First-principles data

r²SCAN predicts that BeCN₂ (space group Pnma, #62) has a crystallographic density Dx of 2.15 g/cm3, a decomposition energy (negative if stable) of 8 meV per atom and a cohesive energy (E_coh) of 5.83 eV atom⁻¹. GGA-PBE predicts that TaVCo₂Sb₂ (space group I-42d, #122) has a crystallographic density Dx of 9.49 g/cm3, a cohesive energy (E_coh) of 5.02 eV atom⁻¹ and a density of states at the Fermi level of 0.92 per eV per atom. r²SCAN predicts that ThMnZnGe₂ (space group P4₂/mmc, #131) has a crystallographic density Dx of 8.72 g/cm3, a cohesive energy (E_coh) of 4.18 eV atom⁻¹ and a density of states at the Fermi level of 0.282 per eV per atom. When Sr2MnMoO6 ((NH4)3FeF6 type, Fm-3m) is measured, the density is 5.516 g/cm³ (X-ray density). r²SCAN predicts that Sr₂MnMoO₆ (space group I4/mmm, #139) has a crystallographic density Dx of 5.72 g/cm3, a decomposition energy (negative if stable) of 17 meV per atom, a cohesive energy (E_coh) of 5.61 eV atom⁻¹ and a density of states at the Fermi level of 0.22 per eV per atom. r²SCAN gives lithium magnesium orthosilicate (Li₂MgSiO₄) (space group I-4, #82) a crystallographic density Dx of 2.64 g/cm3, a decomposition energy (negative if stable) of 27 meV per atom and a cohesive energy (E_coh) of 5.40 eV atom⁻¹. r²SCAN+U predicts that NaBaVO4 (space group P3) has a crystallographic density Dx of 4.29 g/cm3 and a decomposition energy (negative if stable) of 12 meV per atom. r²SCAN predicts that ZrOsBe (space group P-62m, #189) has a crystallographic density Dx of 10.47 g/cm3, a decomposition energy (negative if stable) of 315 meV per atom, a cohesive energy (E_coh) of 6.10 eV atom⁻¹ and a density of states at the Fermi level of 0.68 per eV per atom. r²SCAN gives KTaSe₃ (space group P6₃mc, #186) a crystallographic density Dx of 5.28 g/cm3 and a cohesive energy (E_coh) of 4.37 eV atom⁻¹. r²SCAN predicts that SrAgSF (space group P4/nmm, #129) has a crystallographic density Dx of 5.43 g/cm3, a decomposition energy (negative if stable) of -16 meV per atom and a cohesive energy (E_coh) of 4.39 eV atom⁻¹. r²SCAN predicts that LaThOF₅ (space group P-6m2, #187) has a crystallographic density Dx of 7.53 g/cm3, a decomposition energy (negative if stable) of 20 meV per atom and a cohesive energy (E_coh) of 6.55 eV atom⁻¹. r²SCAN gives MgZnSe₂ (space group Pmc2₁, #26) a crystallographic density Dx of 4.19 g/cm3, a decomposition energy (negative if stable) of 16 meV per atom and a cohesive energy (E_coh) of 3.21 eV atom⁻¹. In experiments on Cs2O2 (Immm), the density is 4.74 g/cm³ (powder, X-ray density). r²SCAN gives cesium peroxide (Cs₂O₂) (space group Cmce, #64) a crystallographic density Dx of 4.71 g/cm3, a decomposition energy (negative if stable) of 12 meV per atom and a cohesive energy (E_coh) of 2.89 eV atom⁻¹.